Simulation summary

In4Ga2P5As (P3m1, No. 156), +3% uniaxial strain along [1-100] by GW (G0W0 from HSE06) → computed minimum direct band gap 0.950 eV
Ca2BiPO6 (Cmc21, No. 36) by hybrid DFT (HSE06) → computed minimum direct band gap 4.755 eV